First-principles data

1. Al$_5$P$_2$AsSb$_2$ (I-4m2, #119): DFT-PBEsol stiffness matrix element C33 98.24 GPa, stiffness matrix element C44 44.74 GPa, polycrystalline Poisson's ratio ν (Hill average) 0.278, H$_V$ (empirical estimate) 5.397 GPa, longitudinal wave velocity of the polycrystalline aggregate 5.736 km s⁻¹, v$_t$ (polycrystal) 3.181 km s⁻¹
2. SnGe$_3$Pb$_6$ (I-4m2, #119), +1.5% isotropic strain within the (001) plane: DFT-r2SCAN V/N 35.7 Å³ per atom
3. Ni$_5$Pd intermetallic (P4/mmm, #123): DFT-HSE06 magnetization M 0.80 Bohr magnetons per atom
4. Ge$_7$SiC$_8$ (R3m, #160), 1 GPa: r2SCAN+rVV10 V/N 12.2 Å³ per atom